Calculated properties

DFT (r2SCAN) predicts that CaGeSeO6 (P312) has a V/N of 12 A^3/atom. DFT (r2SCAN) gives orthorhombic LiNaNH (#62) an electron m* (∥ a) of 0.30 mₑ, an electron mass parallel to the b-axis of 0.35 mₑ and an electron effective mass along the c axis of 0.62 mₑ. DFT (r2SCAN) predicts that orthorhombic LaAs3O9 (#20) has an electron m* (∥ a) of 0.59 mₑ, an electron effective mass along the c axis of 0.69 mₑ and an electron mass parallel to the b-axis of 0.79 mₑ. DFT (r2SCAN) predicts that the 99Ru Mössbauer effect in orthorhombic Ga4PdRu3 (#47) has a ⟨δ⟩ relative to Ru metal of -0.64 mm/s. DFT (r2SCAN) predicts that orthorhombic Al3Ir4Mn (#47) has a Mn 3d projected DOS at the Fermi level (states/eV per Mn atom) of 0.35, an Ir 5d projected DOS at the Fermi level (states/eV per Ir atom) of 0.28 and an Al 3p projected DOS at the Fermi level (states/eV per Al atom) of 0.055. DFT (r2SCAN) gives tetragonal PaLi4S5 (#87) a N(E_F) including spin-orbit coupling of 0.44 per eV per atom. r²SCAN+U gives MnAlF5 (Cmcm) a pressure coefficient of the band gap dE_g/dP of -11.8 meV/GPa, a calculated hydrostatic deformation potential of the gap (dE_g/dlnV) of 1.13 eV, a calculated dE_g^dir/d ln V of 1.13 eV, a slope of ln(magnetic moment) vs. ln(volume) of 0.03 and a bulk modulus of elasticity of 95.6 GPa. r²SCAN shifted to the HSE06 gap gives orthorhombic Y3O4Cl (#63) a direct absorption onset at α = 1 μm⁻¹ of 6.15 eV, a calculated absorption onset relative to the band gap of 0.45 eV, a direct absorption onset at α = 10 μm⁻¹ of 6.93 eV, a coefficient of direct absorption for 589 nm light of 0.00 per μm and an ideal PCE at 0.5 μm absorber thickness (direct transitions only) of 0.0 %. r²SCAN+rVV10 gives monoclinic Ga2SrBa2As4 (#12) an electron mass parallel to the b-axis of 0.12 mₑ, an electron effective mass m_e* at 8° from the (001) normal of 0.73 mₑ and an effective mass of electrons at an angle of 8° to the crystallographic a axis of 1.6 mₑ. DFT (r2SCAN) gives tetragonal GaIn6Mg (#123) an optical absorption per unit volume of a small spherical particle in water between 400 and 700 nm of 3.3 μm²/μm³ and an optical absorption per unit volume of a small spherical particle in water between 700 and 1350 nm of 0.86 μm²/μm³. r²SCAN+rVV10 predicts that tetragonal ZrBaAs (#129) has an elastic stiffness C11 of 80.1 GPa, an elastic stiffness C12 of 36.1 GPa, an elastic stiffness C13 of 9.2 GPa, an elastic stiffness C33 of 24.3 GPa, an elastic stiffness C44 of 6.6 GPa and an elastic stiffness C66 of 34.6 GPa. r²SCAN+rVV10 predicts that monoclinic C17H8Br2O3 (#15) has a heat of formation of -0.1 eV per atom.